Q: What does r2SCAN+rVV10//rev-vdW-DF2 give for the reaction Ru(C6H6)(chd)* → Ru(cyclo[CCHCHCHCHCH])(chd)* + H* on Ru(0001) precovered with 2.5 CN per nm² (1.59 nm² cell, chd: 1,3-cyclohexadiene) (remark: the same calculation in rev-vdW-DF2 missed its lab check on clean surfaces' barriers; any barrier to entering the layer is left out)?
A: The E<sub>TS</sub> − E(gas-phase reactant) is -1.65 eV.

Q: What does r2SCAN+rVV10//rev-vdW-DF2 give for tmeda adsorbed on Si-terminated CoSi2(111) (tmeda: tetramethylethylenediamine) (remark: the same calculation in rev-vdW-DF2 missed its lab check on binding energies)?
A: The harmonic Gibbs free energy of adsorption at 10 Pa and 200 °C is -0.32 eV, the harmonic Gibbs free energy of adsorption at 10 Pa and 300 °C is -0.02 eV and the harmonic Gibbs free energy of adsorption at 10 Pa and 400 °C is 0.28 eV.

Q: What does PBE0-D3(BJ)//ωB97X-D3(BJ) give for gas-phase YCl<sub>2</sub>(NCO) fragmentation yielding YCl<sub>2</sub> and NCO (remark: not checked against measurements)?
A: The BDE at 0 K is 5.24 eV.

Q: What does r2SCAN+rVV10//rev-vdW-DF2 give for the reaction MoO<sub>2</sub>Cl<sub>2</sub>* + B* → MoO<sub>2</sub>Cl* + BCl* on Mo(110) precovered with 23.2 B per nm² (1.12 nm² of surface per periodic cell) (remark: the same calculation in rev-vdW-DF2 missed its lab check on clean surfaces' barriers; the barrier may be far too high, as the path may not begin at the reactant's lowest pose)?
A: The transition-state energy relative to the separately adsorbed reactants is 2.47 eV.